{"compound": "ScBi2FeO6", "space_group": "R3", "method": "r²SCAN", "remark": "doubtful: it includes the strain energy of another functional's geometry", "E_f [eV per atom]": -2.02}
{"compound": "ZrMoN2 (zirconium molybdenum nitride)", "space_group": "P-3m1", "system": "P-3m1 order with 8% unlike pairs", "method": "MS2", "remark": "doubtful: it includes the strain energy of another functional's geometry", "E_f [eV per atom]": -0.87}
{"compound": "NiTi2S4 (nickel titanium sulfide)", "space_group": "C2/m", "method": "revPBE", "E_f [eV per atom]": -1.12}
{"compound": "MgHgSeTe", "space_group": "P3m1", "method": "LDA", "remark": "doubtful: it includes the strain energy of another functional's geometry", "E_f [eV per atom]": -0.54}
{"compound": "CoMgAl4O8 (cobalt magnesium aluminum oxide)", "space_group": "F-43m", "method": "GGA-PBEsol", "E_f [eV per atom]": -2.77}
{"compound": "ordered Ti0.75Hf0.25", "space_group": "P63/mmc", "method": "LDA", "E_f [eV per atom]": 0.02}
{"compound": "TiMoN2", "space_group": "P-6", "method": "GGA-PBEsol", "E_f [eV per atom]": -1.18}
{"compound": "intermetallic CoW", "space_group": "Pmma", "method": "GGA-PBEsol", "E_f [eV per atom]": 0.02}
{"compound": "HfZr3O8", "space_group": "I-42m", "method": "LDA", "remark": "doubtful: it includes the strain energy of another functional's geometry", "E_f [eV per atom]": -3.86}
{"compound": "Re2Se3Te", "space_group": "P-3m1", "method": "PBE+D3(BJ)", "E_f [eV per atom]": -0.01}
{"compound": "SrZn4S5 (strontium zinc sulfide)", "space_group": "R-3m", "method": "PET-OMAD-S (machine-learned potential)", "E_f [eV per atom]": -0.81}
{"compound": "intermetallic Fe3Pd5", "space_group": "Pm", "method": "MACE-MPA-0 (machine-learned potential)", "E_f [eV per atom]": -0.04}
{"compound": "Zr4CoSb (zirconium cobalt antimonide)", "space_group": "P4/mcc", "method": "GGA-PBE", "E_f [eV per atom]": -0.39}
{"compound": "LiAlSi", "space_group": "P4/nmm", "method": "r²SCAN", "E_f [eV per atom]": -0.17}
{"compound": "CuGeO2", "space_group": "P4/nmm", "method": "MACE-MPA-0 (machine-learned potential)", "E_f [eV per atom]": -0.91}
{"compound": "NaIO2Cl2", "space_group": "Cmcm", "method": "LAK", "remark": "doubtful: it includes the strain energy of another functional's geometry", "E_f [eV per atom]": -0.99}
{"compound": "TlSbS3", "space_group": "Pnma", "method": "LAK", "remark": "doubtful: it includes the strain energy of another functional's geometry", "E_f [eV per atom]": -0.27}
{"compound": "CaGe2", "space_group": "P-3m1", "method": "PBE+D3(BJ)", "E_f [eV per atom]": -0.53}
{"compound": "Sn2NS", "space_group": "P4/mmm", "method": "GGA-PBE", "E_f [eV per atom]": 0.44}
{"compound": "SrAgCrF6", "space_group": "P-31c", "method": "PBE+U", "E_f [eV per atom]": -3.05}
{"compound": "Cr2OTeBr2", "space_group": "Pmm2", "method": "rev-vdW-DF2", "E_f [eV per atom]": -0.70}
{"compound": "Li5Sn2Mn5O12", "space_group": "C2", "method": "PBE+U", "E_f [eV per atom]": -2.11}
{"compound": "Ta2WSi6 (tantalum tungsten silicide)", "space_group": "C222", "method": "SCAN", "remark": "doubtful: it includes the strain energy of another functional's geometry", "E_f [eV per atom]": -0.33}
{"compound": "HfTaNb2N4", "space_group": "P2/m", "method": "PET-OMat-S (machine-learned potential)", "E_f [eV per atom]": -1.16}
{"compound": "In8Se5S3", "space_group": "P3m1", "method": "PET-OMat-S+D3(BJ) (machine-learned potential)", "E_f [eV per atom]": -0.53}
{"compound": "intermetallic Ga2Pb", "space_group": "Fd-3m", "method": "GGA-PBE", "E_f [eV per atom]": 0.03}
{"compound": "intermetallic MnPt2Al", "space_group": "Fm-3m", "method": "GGA-PBEsol", "E_f [eV per atom]": -0.61}
{"compound": "4H-carborundum", "space_group": "P63mc", "method": "GGA-PBEsol", "E_f [eV per atom]": -0.27, "observed": "formation enthalpy = -66.6 kJ/mol (4H)"}
{"compound": "ordered CdS0.25Se0.75", "space_group": "P3m1", "method": "SCAN", "E_f [eV per atom]": -0.71}
{"compound": "TiTaNbC3 (titanium tantalum niobium carbide)", "space_group": "P-3m1", "system": "P-3m1 order with 0% unlike pairs", "method": "GGA-PBE", "E_f [eV per atom]": -0.75}
{"compound": "BiIn2GaO6", "space_group": "R3", "method": "r²SCAN", "remark": "doubtful: it includes the strain energy of another functional's geometry", "E_f [eV per atom]": -1.65}
{"compound": "lithium metatantalate", "space_group": "P4/mbm", "method": "GGA-PBE", "E_f [eV per atom]": -2.60, "observed": "LiTaO3 (hexagonal, R3c): formation enthalpy = -1419.2 kJ/mol (298 K)"}